Computed values

According to AM05, tetragonal Zr₈Fe₃Ni [P422, tetragonal] (remark: doubtful: it includes the strain energy of another functional's geometry) has an energy of mixing from Zr2Ni and Zr2Fe in the I4/mcm structure of 6.758 meV/atom.